Simulation summary

According to r²SCAN, a neutral O interstitial in HfMo2N3 (P6322) (36-atom cell) has a near-Fermi-level density of states (DOS, window half-width ≈ 0.4 eV) of 0.320 states/eV per atom.
According to optB88-vdW, a calcium atom occupying a magnesium lattice site (Ca_Mg) (next to 1 Mg, 9 Ni, 3 Rh and 3 Y) in Mg3YRhNi7 (#8) (site fraction 1/9) has a near-Fermi-level density of states (DOS, window half-width ≈ 0.4 eV) of 0.912 states/eV per atom.
At the optPBE-vdW level, MnFe2Pd4Ni5 (#123) shows a near-Fermi-level density of states (DOS, window half-width ≈ 0.4 eV) of 0.928 states/eV per atom, a spin polarisation in the vicinity of the Fermi level of -40.82 % and a maximum local spin moment of 3.303 Bohr magnetons.
At the PBEsol+SOC level, CoNiInSb (#51) shows a near-Fermi-level density of states (DOS, window half-width ≈ 0.4 eV) of 0.710 states/eV per atom, a maximum local spin moment of 0.849 Bohr magnetons and a maximum absolute local orbital moment of 0.065 Bohr magnetons.
According to LDA, a titanium atom occupying a hafnium lattice site (Ti_Hf) (3-fold site) in Hf4CrN3 (#194) (12.5% Ti doping) has a near-Fermi-level density of states (DOS, window half-width ≈ 0.4 eV) of 0.570 states/eV per atom, a spin polarisation in the vicinity of the Fermi level of -5.33 %, a net μ_spin per cell of 4.304 Bohr magnetons and a maximum local spin moment of 2.137 Bohr magnetons.
At the LDA level, a neutral palladium-on-platinum antisite (Pd_Pt) (next to 8 Fe and 4 Pt) in Fe5Pt4Pd (#12) (30 atoms per supercell) shows a near-Fermi-level density of states (DOS, window half-width ≈ 0.4 eV) of 0.804 states/eV per atom, a spin polarisation in the vicinity of the Fermi level of -37.80 %, a net μ_spin per cell of 48.17 Bohr magnetons and a maximum local spin moment of 2.839 Bohr magnetons.
At the HISS level, a zinc atom occupying a gold lattice site (Zn_Au) (11-fold site) in Au2CuSn (#160) (12.5% Zn doping) shows a near-Fermi-level density of states (DOS, window half-width ≈ 0.4 eV) of 0.264 states/eV per atom.
At the vdW-DF3-opt1 level, ScZr3Sn2 (P-4m2) shows a near-Fermi-level density of states (DOS, window half-width ≈ 0.4 eV) of 0.906 states/eV per atom.
At the HSE06 level, FeZn2Al4Ga2 (Amm2) shows a near-Fermi-level density of states (DOS, window half-width ≈ 0.4 eV) of 0.286 states/eV per atom.
At the PBEsol level, rutile vanadium(IV) oxide (#136) shows a near-Fermi-level density of states (DOS, window half-width ≈ 0.4 eV) of 0.541 states/eV per atom, a spin polarisation in the vicinity of the Fermi level of 69.60 % and a maximum local spin moment of 0.861 Bohr magnetons.
According to LDA, Ba3Mg3Au6ZnCd2 (#5) has a near-Fermi-level density of states (DOS, window half-width ≈ 0.4 eV) of 0.465 states/eV per atom.
At the HSE06 level, a neutral Co vacancy in orthorhombic La2CoO4 (Cmce) (28-atom cell) shows a near-Fermi-level density of states (DOS, window half-width ≈ 0.4 eV) of 0.000 states/eV per atom, a net μ_spin per cell of 7 Bohr magnetons and a maximum local spin moment of 2.604 Bohr magnetons.
According to PBEsol, VSnO2 (R-3m) has a near-Fermi-level density of states (DOS, window half-width ≈ 0.4 eV) of 0.717 states/eV per atom, a spin polarisation in the vicinity of the Fermi level of 80.91 % and a maximum local spin moment of 1.513 Bohr magnetons.
At the PBEsol level, a nitrogen atom occupying a sulfur lattice site (N_S) (3-fold site) in Ir3S8 (#148) (site fraction 1/24) shows a near-Fermi-level density of states (DOS, window half-width ≈ 0.4 eV) of 0.252 states/eV per atom.
At the r2SCAN+SOC level, Sc3Au2Zn4 (#12) shows a near-Fermi-level density of states (DOS, window half-width ≈ 0.4 eV) of 0.524 states/eV per atom.
At the HSE06 level, a neutral vacancy on the calcium sublattice (V_Ca) in CaPtPdGa2 (#119) (25 atoms per supercell) shows a near-Fermi-level density of states (DOS, window half-width ≈ 0.4 eV) of 0.375 states/eV per atom.